Calculated properties

[r2SCAN meta-GGA] Be on W's site in amorphous WN, mean over sites (remark: not checked against measurements; a learned potential made the glass; some hops differ from the host atom's; only 1 site gave a value; sites were chosen for an easy hop of the host's atom): binding energy of the solute–V_W pair at neighbouring sites (positive = bound) = 1.04 eV
[RPBE on r2SCAN geometries] Pt on W's site in amorphous Ni55W45, mean over sites (remark: not checked against measurements; a learned potential made the glass; only 1 site gave a value; sites were chosen for an easy hop of the host's atom): binding energy of the solute–V_W pair at neighbouring sites (positive = bound) = 0.15 eV, migration barrier into a neighboring W vacancy = 0.44 eV
[r2SCAN meta-GGA] Nb atom occupying an W site in amorphous W50Si20N30, mean over sites (remark: not checked against measurements; a learned potential made the glass; some hops don't start from their lowest state; sites were chosen for an easy hop of the host's atom): binding energy of the solute–V_W pair at neighbouring sites (positive = bound) = 0.22 eV, migration barrier into a neighboring W vacancy = 1.01 eV, difference in vacancy-mediated diffusion activation energy from W self-diffusion, taken as barrier difference less vacancy binding energy = -0.53 eV